Computed values

Ni<sub>2</sub>CoFe<sub>2</sub> (Imm2, no. 44)
functional: DFT-PBEsol
remark: doubtful: it includes the strain energy of another functional's geometry
alloy formation enthalpy from the Immm parent compounds Fe<sub>2</sub>Ni<sub>3</sub> and Fe<sub>2</sub>Co<sub>3</sub>: 23.97 meV atom⁻¹